Computed values

At the LDA level, Ag2MgGeTe4 (I-4) (remark: without LO-TO splitting) shows a highest optical phonon frequency at Γ of 263 cm-1.
According to PET-MAD-S 1.6 (machine-learned potential), orthorhombic Ba2BiCaNa3P2 (#38) has a ΔE_f of -0.96 eV/atom.
At the PBEsol level, Al4P2AsSb (R3m) shows a theoretical electronic band gap of 0.23 eV.
According to r2SCAN, orthorhombic Ca-Ag-Al compound CaAg3Al2 (#65) has a mean atomic volume of 19.5 Å³ per atom.
According to HSE06, trigonal GeLiP (#156) has a theoretical electronic band gap of 0.98 eV.
According to PBEsol, rhombohedral Cr-Ru-In compound CrRu2In (#166) (remark: not the ground state) has a mean atomic volume of 14.4 Å³ per atom.
At the r2SCAN+D3(BJ) level, rhombohedral CaMgO8S2 (#148) shows a mean atomic volume of 10.9 Å³ per atom.
According to PBEsol, monoclinic In4N3Sb (#6) (remark: without LO-TO splitting) has a highest optical phonon frequency at Γ of 514 cm-1.
According to PBEsol, V3Ru2Ir (C2/m) has a lowest optical phonon frequency at Γ (imaginary shown as negative) of 11.89 cm-1.
According to MACE-MPA-0+D3(BJ) (machine-learned potential), rhombohedral In2SeTe (#160) has a C44 of 7.55 GPa and a VRH Poisson's ratio of 0.294.
At the PBEsol level, tetragonal Hf2Sn2O (hafnium tin oxide) (#123) shows a ΔE_f of -0.77 eV/atom.
According to PBEsol+DMFT, tetragonal Mn-Cu compound MnCu (#123) has a largest long-lived d-shell local moment in the paramagnetic state of 3.548 Bohr magnetons and an instantaneous d-shell moment (maximum over sites) of 3.690 Bohr magnetons.
According to PBEsol, tetragonal LiBaAlSb2 (lithium barium aluminum antimonide) (#119) has a mean atomic volume of 27.1 Å³ per atom.
According to r2SCAN, orthorhombic CHf3N3Ta (#25) has a mean atomic volume of 11.5 Å³ per atom.
At the WC level, hexagonal KLiS (potassium lithium sulfide) (#194) shows a theoretical electronic band gap of 2.80 eV.
At the HISS level, tetragonal Ge2LaPdSi (#107) (-1% (100) biaxial strain) shows an electronic density of states near the Fermi level (within about 0.2 eV) of 0.202 states/eV per atom, an E_strained − E_unstrained of 2.381 meV per atom and a mean in-plane stress (negative in compression) of -2.050 GPa.